| formula | system | theory | remark | EB(Si 2p3/2) (adsorbate-free surface E_vac = 0, calibrated to one experimental line) [eV] | Si 2p3/2 BE shift from the substrate signal [eV] |
|---|---|---|---|---|---|
| Si(100)-(2×1):F with F–Si–Si–F dimers | surface Si atom (bonded to F and 2 Si, and to C of the adsorbate; 1.4 Å below the adsorbate-free surface's top heavy atom; one of 2 alike) beside reacted CF2 (inserted into a surface Si-Si bond), adsorbate coverage of 0.85 per nm² | PBEsol ΔSCF on r2SCAN+rVV10 geometries | other products may be lower | 106.80 | 1.17 |